| crystal | symmetry | case | functional | work function Φ [eV] |
|---|---|---|---|---|
| Ca2MgCu2(111) surface | C2/c | - | r2SCAN | 2.70 |
| dicopper antimonide (Cu2Sb) | P4/nmm | (001) surface | PBEsol | 4.50 |
| PtGe2 | Pnnm | (101) surface | PBEsol | 4.71 |
| ThPt2Zn4 | I4/mmm | (101) surface | r2SCAN | 3.39 |